DFT results

## uncovered Ta(110) surface, reaction F* + H* → HF (ligand's removal by adsorbed hydrogen; following HF → F* + H*), lateral cell area of 1.23 nm²
transition-state theory on rev-vdW-DF2//r2SCAN+rVV10 results
remark: not checked against measurements; the products lie above the transition state
log10 of the rate constant in s⁻¹ at 100 °C: -20.1
log10 of the rate constant in s⁻¹ at 200 °C: -12.8
log10 of the rate constant in s⁻¹ at 300 °C: -8.0
log10 of the rate constant in s⁻¹ at 400 °C: -4.6

## vacancy of In beside an adatom of H in free-standing monolayer InSe
r2SCAN+rVV10 results
remark: one charge is never the lowest in HSE06 (negative U); such values missed their lab check
ε(+1/0) − E_v: -0.08 eV
E_c − ε(+1/0): 2.15 eV
CTL (+1/0) w.r.t. vacuum: -6.35 eV